- CrAsTe (#29): DFT (LDA) (remark: doubtful: it includes the strain energy of another functional's geometry) formation energy from the elements 0.0 eV atom⁻¹
- MgZnGa2Al2O8 (#44): DFT (PBEsol) formation energy from the elements -2.5 eV atom⁻¹
- Zr4Ni8AlGaSb2 (C2/m): optPBE-vdW (remark: doubtful: it includes the strain energy of another functional's geometry) formation energy from the elements -0.6 eV atom⁻¹
- TiTaNbMn3 (#139): DFT (r2SCAN) (remark: doubtful: it includes the strain energy of another functional's geometry) formation energy from the elements -0.1 eV atom⁻¹
- PtNi3 (#166): BEEF-vdW (remark: doubtful: it includes the strain energy of another functional's geometry) formation energy from the elements 0.1 eV atom⁻¹
- Ca2Sc2AlSe6 (#12): r²SCAN+D3(BJ)-ATM formation energy from the elements -1.8 eV atom⁻¹
- Hf2CuGe2 (#12): DFT (r2SCAN) formation energy from the elements -0.6 eV atom⁻¹
- MgTaVO6 (#8): WC (remark: doubtful: it includes the strain energy of another functional's geometry) formation energy from the elements -2.7 eV atom⁻¹